With SevenNet-0 (machine-learned potential), we obtain for orthorhombic KNaBi8O12I2 (Immm, orthorhombic) (remark: doubtful: the cell and its end members may not have kept one structure) a KBi4O6I–NaBi4O6I mixing energy (P6/mmm endmembers as reference) of 0.840 meV/atom.